wurtzite aluminum nitride [P6₃mc, No. 186], Mg-Ti pair (Mg_Al–Ti_Al), charge +1, spin 1/2, about Cs symmetry, nucleus: Mg with 4 N at 1.98 to 2.21 Å, part of the defect, 2.21 Å from the atom with the most spin by r²SCAN on HSE06 geometries -> C_Q(²⁵Mg) 17.6 MHz, integrated spin magnetization in the atom's Voronoi volume 0.023 electrons
theta-aluminum oxide, Mg-N pair (Mg_Al–N_O), charge +1, spin 1/2, on the O site with 3 Al at a mean 1.83 Å and the Al site with 6 O at a mean 1.93 Å, about C1 symmetry, nucleus: Mg with 5 O at 1.94 to 2.08 Å, part of the defect, 2.75 Å from the atom with the most spin by DD-PBE0 on HSE06 geometries -> C_Q(²⁵Mg) 15.4 MHz, integrated spin magnetization in the atom's Voronoi volume 0.009 electrons
magnesia (MgO) [Fm3̄m, No. 225], Os substituting for Mg, charge -1, spin 1/2, about D4h symmetry, nucleus: Mg with 6 O at 2.08 to 2.13 Å, 2.94 Å from the atom with the most spin, mean of 4 alike by r²SCAN on HSE06 geometries -> C_Q(²⁵Mg) -1.19 MHz, integrated spin magnetization in the atom's Voronoi volume 0.000 electrons